Computed values

formula	space group	system	theory	result
SrPbP2S6	P2_1	-	HSE06	theoretical least direct gap 3.57 eV
CsScHfO4	I-4	-	HSE06	theoretical band gap 5.41 eV
chromous oxide	P4_2/mmc	transition: Néel	r2SCAN linear response, Monte Carlo	Néel temperature by linear response 367 K
LuIrSn	P-62m	-	PBE	density 13.03 g/cm³; energy above competing phases -107 meV/atom; cohesive energy 5.69 eV/atom; states at Fermi level 0.62 per eV per atom